Crystal	Case	Theory	Remark	Result
amorphous indium gallium zinc oxide with an atomic ratio of In:Ga:Zn = 3:2:1	In atom (bonded to 6 O at 2.07 to 2.51 Å), no defects, quench #4	r²SCAN with semicore states	such values missed their lab check, which had only other elements; a learned potential made the glass	¹¹⁵In C_Q -347 MHz
amorphous In-Zn oxide (In:Zn = 2:1)	In atom (bonded to 6 O; 3.50 Å from the defect) at an O vacancy holding one H (charge -1; as H on metal; the missing O was bonded to 3 In; nearest metals In at 1.7 Å, In at 2.3 Å, In at 2.5 Å, In at 3.0 Å and In at 3.0 Å)	r2SCAN meta-GGA	such values missed their lab check, which had only other elements; a learned potential made the glass; the structure isn't a minimum in HSE06; it may ionize in a larger cell; metals trap two of the electrons, and in HSE06 such forms are almost never as stable as charge +1; the sign means little, as η is near 1	¹¹⁵In C_Q -240 MHz; asymmetry parameter of the nuclear quadrupole interaction 0.93
amorphous In2O3	In atom (bonded to 5 O and 1 H; to 6 O without the defect; 2.04 Å from the defect) at an O vacancy holding two H (charge +2; as one H on metal and a hydroxyl; the missing O was bonded to 3 In; nearest metals In at 2.2 Å, In at 2.3 Å, In at 2.4 Å, In at 3.2 Å and In at 3.2 Å)	LAK on r²SCAN geometries	such values missed their lab check, which had only other elements; a learned potential made the glass; the sign means little, as η is near 1	¹¹⁵In C_Q 129 MHz
amorphous In-Zn oxide (In:Zn = 5:1)	In atom (neighbours O at 2.10, 2.16, 2.16, 2.21, 2.22 and 2.35 Å; nearest metal In at 2.95 Å; 2.31 Å from the defect) at an O vacancy (charge +2; the missing O was bonded to 4 In; nearest metals In at 2.3 Å, In at 2.7 Å, In at 2.7 Å, In at 2.9 Å and In at 3.5 Å)	HSE06 on r²SCAN geometries	such values missed their lab check, which had only other elements; a learned potential made the glass; includes a lasting rearrangement of the glass	¹¹⁵In C_Q 223 MHz; asymmetry parameter of the nuclear quadrupole interaction 0.69
amorphous indium gallium zinc oxide with an atomic ratio of In:Ga:Zn = 3:1:1	In atom (with a share of the trapped electrons; neighbours O at 2.06, 2.20, 2.27 and 2.40 Å; nearest metal Zn at 2.57 Å; 1.93 Å from the defect) at an O vacancy (charge 0; the missing O was bonded to 2 In and 2 Zn; nearest metals Zn at 1.5 Å, In at 1.9 Å, In at 2.3 Å, Zn at 2.3 Å and Zn at 3.5 Å)	LAK on r²SCAN geometries	such values missed their lab check, which had only other elements; a learned potential made the glass; it may ionize in a larger cell	¹¹⁵In C_Q -390 MHz; asymmetry parameter of the nuclear quadrupole interaction 0.66
amorphous In-Ga oxide (In:Ga = 2:1)	In atom (bonded to 6 O; 3.93 Å from the defect) at an O vacancy (charge +2; the missing O was bonded to 2 In and 1 Ga; nearest metals Ga at 2.0 Å, In at 2.2 Å, In at 2.6 Å, In at 3.0 Å and Ga at 3.4 Å)	LAK on r²SCAN geometries	such values missed their lab check, which had only other elements; a learned potential made the glass	¹¹⁵In C_Q -140 MHz
a-In-Ga-O (cation ratio In:Ga = 3:1)	In atom (bonded to 6 O; 2.49 Å from the defect) at interstitial H (charge +1; as a hydroxyl; nearest metals Ga at 2.5 Å, In at 2.5 Å, In at 2.6 Å, In at 2.6 Å and In at 3.1 Å)	r2SCAN meta-GGA	such values missed their lab check, which had only other elements; a learned potential made the glass	¹¹⁵In C_Q -264 MHz; asymmetry parameter of the nuclear quadrupole interaction 0.32